NbMo3S2Se6 (space group P-6m2), Te_Se (site 3 of 3), 1 in 18 by r2SCAN+D3(BJ) => near-Fermi-level density of states (DOS, window half-width ≈ 0.4 eV) 0.191 states/eV per atom
Nb2V2N5 (space group Cm) by SCAN => near-Fermi-level density of states (DOS, window half-width ≈ 0.4 eV) 0.403 states/eV per atom
K2TlVSe4 (space group I-42m) by revTPSS (remark: doubtful: it includes the strain energy of another functional's geometry) => E_f -0.88 eV/atom
ThCrS3 (001) (space group Pnma), 11.7 Å film by TM (remark: not the ground state) => total magnetic moment per atom 0.60 μ_B/atom
PdCuAl2 (space group Fm-3m) by DFT-HSE06 => near-Fermi-level density of states (DOS, window half-width ≈ 0.2 eV) 0.172 states/eV per atom, average band velocity magnitude at EF 14.20 10⁵ m/s
YRhGe (110) (space group Pnma), 5.4 Å film by DFT-HSE06 (remark: doubtful: it includes the strain energy of another functional's geometry) => specific surface energy 1.69 J/m^2
Ti2Ir (100) (space group I4/mmm), 4.6 Å film by DFT-r2SCAN => vacuum work function 4.00 eV
AgCuS6 (space group P-1), neutral V_S (next to 2 Cu and 1 S), 32-atom cell, from the pure elements by r2SCAN+D3(BJ) => formation energy E_f 0.64 eV